amorphous In-Zn oxide (In:Zn = 5:1), In atom (bonded to 5 O at 2.04 to 2.31 Å), defect-free, quenched sample 7; r2SCAN (remark: such values missed their lab check, which had only other elements; a learned potential made the glass); quadrupole coupling C_Q of ¹¹⁵In: -266 MHz; field-gradient asymmetry η: 0.62
amorphous In-Zn oxide (In:Zn = 2:1), In atom (bonded to 5 O; 3.68 Å from the defect) at an O vacancy (charge 0; the missing O was bonded to 3 In and 1 Zn; nearest metals In at 2.0 Å, In at 2.1 Å, In at 2.5 Å, Zn at 2.8 Å and In at 3.0 Å); HSE06 on r²SCAN geometries (remark: such values missed their lab check, which had only other elements; a learned potential made the glass; it may ionize in a larger cell); quadrupole coupling C_Q of ¹¹⁵In: 201 MHz
amorphous ternary oxide containing indium and gallium in a mole ratio of 2 to 1, In atom (bonded to 5 O; to 6 O without the defect; 2.65 Å from the defect) at an O vacancy (charge +2; the missing O was bonded to 4 In; nearest metals In at 2.2 Å, In at 2.4 Å, In at 2.6 Å, In at 2.7 Å and In at 3.5 Å); r2SCAN (remark: such values missed their lab check, which had only other elements; a learned potential made the glass); quadrupole coupling C_Q of ¹¹⁵In: -211 MHz; field-gradient asymmetry η: 0.72
In-Ga-Zn oxide (amorphous, 10:1:1 metal atomic ratio), In atom (bonded to 5 O and 1 H; to 5 O without the defect; 2.12 Å from the defect) at interstitial H (charge -1; as H on metal; nearest metals In at 1.9 Å, In at 2.1 Å, Ga at 2.3 Å, Ga at 2.6 Å and In at 2.8 Å); r2SCAN (remark: such values missed their lab check, which had only other elements; a learned potential made the glass; usually not the lowest form at this charge); quadrupole coupling C_Q of ¹¹⁵In: -210 MHz; field-gradient asymmetry η: 0.60